compound, symmetry, system, theory, remark, surface energy per unit area [J m-2]
InFeO3, "Pnma, #62", (120)-oriented surface, r2SCAN, -, 1.3
GeTc2O6, P-31m, (10-12) surface, r2SCAN, -, 1.2
MgNiPd2, P4/mmm, (112) surface, r2SCAN, -, 1.6
Mn4Ti3Sc, "Im-3m, #229", (100)-oriented surface, r2SCAN, -, 1.5
AlK2SiB6, "R3m, #160", (0001)-oriented surface, r2SCAN, -, 0.4
GeSe2S, P3221, (0001) surface, r2SCAN, -, 0.2
TlRb2CsAt4, "P4/mmm, #123", (112)-oriented surface, r²SCAN+rVV10, -, 0.2
Cu2Ni6Co2H5, "P-3m1, #164", (0001)-oriented surface, r2SCAN, -, 1.1
Zn4Ge4SbAs7, "F-43m, #216", (111)-oriented surface, r2SCAN, -, 0.4
FeLiSiO4, "C2221, #20", (111)-oriented surface, r2SCAN, may be polar, 1.1
CuCsGeS4, "P42/mnm, #136", (113)-oriented surface, r2SCAN, may be polar, 0.2
Ru2Fe2Li2O9, "P-3c1, #165", (10-12)-oriented surface, r2SCAN, -, 1.2
Fe5SiB2, I4/mcm, (110) surface, PBEsol, -, 2.9
Fe3Ge, "P63/mmc, #194", (0001)-oriented surface, r2SCAN, -, 1.7
InScAg2Te4, "I-4, #82", (101)-oriented surface, r2SCAN, may be polar, 0.4
Sr2PbTeSe2, I4/mmm, (001) surface, r²SCAN+rVV10, -, 0.4